When the gas-phase dissociation 1,4-C6H4F2 → C6H4F (SMILES Fc1cc[c]cc1) + F (parent molecule: 1,4-difluorobenzene) is calculated with CCSD(T)//ωB97X-D3(BJ) (remark: not checked against measurements), the bond dissociation energy D_0 is 5.39 eV. We ran binary-encounter-Bethe (BEB) theory on Hartree-Fock orbitals with an ωB97M-V threshold on gaseous AlH(NEt2) (name: (diethylamido)hydridoaluminium) (remark: not checked against measurements) and found that its peak total electron-impact ionisation cross-section is 16.6 Å² and its electron energy at the ionization cross section maximum is 70 eV. When the reaction H3PO4 + Sn(OH)3(NHSn(OH)3) → Sn(OH)3(OP(O)(OH)2) + Sn(OH)3(NH2) in aqueous solution (undissociated molecules at 1 mol/L in pure water, no explicit solvent) is calculated with ωB97M-V/SMD//B3LYP-D4 (remark: checked against only a few measurements), the ΔG of reaction (25 °C) is -22.6 kJ mol⁻¹ and the electronic reaction energy is -21.4 kJ mol⁻¹. We ran HSE06 on r²SCAN geometries on an O atom (bonded to 2 In and 2 Zn; 2.78 Å from the defect) at an O vacancy (charge 0; the missing O was bonded to 1 In and 2 Zn; nearest metals In at 1.2 Å, Zn at 2.3 Å, Zn at 2.4 Å, In at 3.0 Å and Zn at 3.1 Å) in amorphous In-Ga-Zn oxide (In:Ga:Zn = 2:1:3) (remark: such values missed their lab check; a learned potential made the glass; includes a lasting rearrangement of the glass) and found that its oxygen-17 quadrupolar coupling C_Q is 3.15 MHz. When an O vacancy in amorphous In-Ga-Zn oxide (In:Ga:Zn = 1:3:2) is calculated with HSE06 (relaxed in HSE06) (remark: a learned potential made the glass; not checked against measurements; the RPA puts such levels lower in energy), the standard deviation over samples of the +2/0 occupancy level, each charge at its most stable site is 0.21 eV. We ran PBEsol on HSE06 geometries on the complex formed by a substitutional magnesium impurity at the silicon site and a vacant nitrogen site (MgSi–VN) in beta-trisilicon tetranitride [P63/m, hexagonal] (charge -2, spin 1/2, on the N site with 3 Si at a mean 1.73 Å, about Cs symmetry, nucleus: N with 3 Si at 1.72 to 1.78 Å, 4.5 Å from the atom with the most spin) and found that its isotropic hyperfine parameter A_iso of ¹⁴N is 35.0 MHz, its b(¹⁴N) in A∥ = a + 2b is 3.67 MHz, its e²Qq/h (¹⁴N) is -2.06 MHz and its net spin within the atom's Voronoi cell is 0.083 electrons. We ran r2SCAN on an O atom (bonded to 2 In and 2 Zn; 3.42 Å from the defect) at an O vacancy (charge 0; the missing O was bonded to 2 In and 1 Ga; nearest metals Ga at 1.7 Å, In at 1.9 Å, In at 2.7 Å, In at 3.5 Å and In at 3.6 Å) in InGaZnO4 in the amorphous phase (remark: such values missed their lab check; a learned potential made the glass) and found that its oxygen-17 quadrupolar coupling C_Q is -3.31 MHz and its asymmetry ηQ of the quadrupole coupling tensor is 0.29. When the coincidence interface of IrAl(110) with Ta-terminated WC-type TaN(0001) (matched at 9:16 surface cells, rotated by 5.9°, TaN strained by -0.4% and -4.2%) is calculated with PBEsol (remark: not checked against measurements; an idealized interface; the partner is strained, as a thick film wouldn't be), the W_sep for cleavage within the IrAl, interfacial IrAl layer left on the interface is 4.01 J/m2.